First-principles data

| formula | symmetry | case | method | computed E$_{g}$^dir [eV] |
|---|---|---|---|---|
| monoclinic F14 Nb1 Sr2 Ta1 | #6 | under biaxial strain of -0.75% in the (001) plane | DFT-HSE06 | 7.000 |